Task: estimate the TASK result for Mg4GeSe4S (Cm, No. 8).
Answer: average electron effective mass 0.15 m0

Task: estimate the HLE17 result for Ca6SSe5 (C2/m, No. 12) (remark: doubtful).
Answer: average electron effective mass 0.50 m0

Task: estimate the LDA result for Cd2Zn3S3Se2 (R3m, No. 160).
Answer: average electron effective mass 0.09 m0

Task: estimate the GGA-PBEsol result for CaMgIn4O8 (Pm, No. 6).
Answer: average electron effective mass 0.27 m0

Q: What does PBEsol+D3(BJ) give for Ga2Al2As3Sb (Cmm2)?
A: The average electron effective mass is 0.05 m0.

Task: estimate the r²SCAN result for CaHfN2 (I41/amd, No. 141) (remark: doubtful: the gap is so narrow that the bands may be inverted).
Answer: average electron effective mass 0.15 m0

Q: What does HSE give for Ca3PBr3 (Pm-3m)?
A: The average electron effective mass is 0.41 m0.

Task: estimate the HSE result for Al7PSb6 (I-4m2, No. 119).
Answer: average electron effective mass 0.27 m0

Q: What does AM05 give for SrZrF6 (Fm-3m, No. 225) (remark: doubtful)?
A: The average electron effective mass is 3.29 m0.

Q: What does TASK give for Hf2Zr2S3Se5 (P3m1, No. 156)?
A: The average electron effective mass is 0.57 m0.

Task: estimate the GGA-PBEsol result for BaZrPb2O6 (P4mm, No. 99).
Answer: average electron effective mass 0.22 m0

Q: What does revTPSS give for CsKPt3Se4 (Fmm2, No. 42) (remark: doubtful)?
A: The average electron effective mass is 0.80 m0.